First-principles data

compound, symmetry, case, lab value, functional, calculated bandgap [eV]
rhombohedral Se4 Sn3, R3̄m, "isolated sheet, 2-layer-thick film", -, vdW-DF-cx, 0.00
cubic K7 Li1 O4, P4̄3m, -, -, DFT-HSE06, 3.14
TiSe3, P21/m, -, -, DFT (LDA), 0.00
trigonal Co6 Fe1 Pd1, P3m1, "(112̄0) surface plane, 5.0-Å-thick slab", -, DFT-HSE06, 0.00
Al5P2Sb3, Imm2, "(100) surface, 4.2 Å film", -, DFT-HSE06, 2.33
orthorhombic Ir1 Si1 Ta1, Pnma, -, -, TASK, 0.00
LaAgInGa, F-43m, "(110) surface, 7.5 Å film", -, HSE12+SOC, 0.00
orthorhombic Ge1 Mg2 O4, Fddd, "(001) surface plane, 8.1-Å-thick slab", "Ge1 Mg2 O4 (spinel, Fd-3m): optical gap = 5.1 eV (film, spectroscopic ellipsometry)", DFT-HSE06, 4.52
monoclinic Al1 Co2 Cu1 Pt4, Cm, "(010) surface plane, 5.4-Å-thick slab", -, DFT-HSE06, 0.00
monoclinic Al2 O7 V2, C2/c, "(001) surface plane, 14.5-Å-thick slab", -, DFT-HSE06, 1.72
tetragonal Fe1 Nb1 Ru2, P4/mmm, "(110) surface plane, 11.0-Å-thick slab", -, DFT-HSE06, 0.00
LaHfAu2Ga2, P-6m2, -, -, DFT-PBEsol, 0.00
trigonal Pb6 S1 Te5, P3̄m1, "(101̄0) surface plane, 3.9-Å-thick slab", -, HISS+SOC, 0.46
InGaBi2, -, "(110) film, about 13 Å thick (on the ordered crystal's own axes), with Sb for the outermost Bi", -, DFT-HSE06, 0.00
trigonal Br1 Eu2 H3, P3̄m1, "(112̄0) surface plane, 7.9-Å-thick slab", -, DFT-HSE06, 1.68
NiTe, R3m, "sheet, 2 layers", -, HSE06+D3(BJ), 0.00
LaPt2SnP, P4/nmm, "(110) surface, 8.9 Å film", -, HISS, 0.00
tetragonal As2 P1 Sc4 Se1, P4/mmm, -, -, DFT-r2SCAN, 0.00
monoclinic Ga1 Li1 S1 Se1, Cc, -, -, B3LYP+SOC, 3.85
BaPdGa, P213, "(110) surface, 9.6 Å film", -, DFT-r2SCAN, 0.00
orthorhombic K2 S1 Sr2 Te2, Immm, -, -, DD-r2SCANH, 3.39
cubic Co1 Ir1 Sc2, Fm3̄m, -, -, HISS, 0.00
monoclinic Be1 Cd1 Mg4 S3 Te3, Cm, -, -, WC, 1.77
monoclinic Ir2 Sn1 Sr2, C2/c, -, -, DFT (LDA), 0.00
rhombohedral Ca1 I1 Te1 Tl1, R3m, "isolated sheet, 2-layer-thick film", -, rVV10, 0.56
rhombohedral Cs1 La1 Te2, R3̄m, "(112̄0) surface plane, 9.4-Å-thick slab", -, DFT-HSE06, 2.40
monoclinic Cd1 I2 O2 Pb2, C2/m, "isolated sheet, number of layers: 1", -, rVV10, 2.45
delafossite YCuO2, R-3m, "(10-10) surface, 7.1 Å film", bulk YCuO2 (phase not stated): optical gap = 3.5 eV, TASK, 0.00
Nb2O3, C2/c, "(001) surface, 9.2 Å film", -, DFT-HSE06, 0.00
orthorhombic Hf1 O4 Zn2, Pbam, "(010) surface plane, 9.6-Å-thick slab", -, DFT (LDA), 2.75
monoclinic Ag1 Ca4 Pd3 Zn2, C2, -, -, DFT-HSE06, 0.00
As3Se4, R-3m, "sheet, 2 layers", -, vdW-DF3-opt1, 0.00